First-principles data

Y2TiPt4Ge3 (space group P-4m2) by DFT (r2SCAN) => N(E_F) 0.75 per eV per atom
FeRh5Al4 (space group P4/mmm) by DFT (r2SCAN) => N(E_F) 0.27 per eV per atom
Mn13FeSi2O22 (space group P-3m1) by r2SCAN+U => N(E_F) 0.19 per eV per atom
La6ZnGa5 (space group Immm) by DFT (r2SCAN) => N(E_F) 0.71 per eV per atom
MgNi2Sn (space group P63/mmc) by DFT (r2SCAN) => N(E_F) 0.46 per eV per atom
YFeRhSi2 (space group I-4m2) by DFT (r2SCAN) => N(E_F) 0.44 per eV per atom
V2MnIr2CuAl2 (space group P-4m2) by DFT (r2SCAN) => N(E_F) 0.42 per eV per atom
Ti6CuAl5 (space group Cmmm) by DFT (r2SCAN) => N(E_F) 0.38 per eV per atom
Ti2Ni2Pd2InAl (space group P-4m2) by DFT (r2SCAN) => N(E_F) 0.79 per eV per atom
RhPt2Cu (space group I4/mmm) by DFT (r2SCAN) => N(E_F) 1.01 per eV per atom
tetragonal HfH2 by DFT (r2SCAN) => N(E_F) 0.16 per eV per atom
Ti2FeRu (space group Fm-3m) by DFT (r2SCAN) => N(E_F) 0.21 per eV per atom
La4Ir2S (space group C2/m) by DFT (r2SCAN) => N(E_F) 0.59 per eV per atom
Sc5CoCu2 (space group Pbam) by DFT (r2SCAN) => N(E_F) 0.79 per eV per atom
CaNbAl11 (space group C2/m) by DFT (r2SCAN) => N(E_F) 0.31 per eV per atom
RhPtAl (space group I4mm) by DFT (r2SCAN) => N(E_F) 0.44 per eV per atom